Computed values

r²SCAN on r²SCAN+rVV10 geometries run on pristine ruthenium (0001) substrate, surface Ru atom (bonded to 9 Ru, and to Cl and Mo of the adsorbate; 0.1 Å above the adsorbate-free surface's top heavy atom) beside the adsorbed product of the step MoOCl4 → MoOCl3* + Cl*, θ = 0.99 nm⁻² (remark: the product may have lower forms) finished: ground-state Bader charge of Ru = 0.05 e, Bader atomic charge q(Ru) in the core-hole final state, hole charge counted = -0.23 e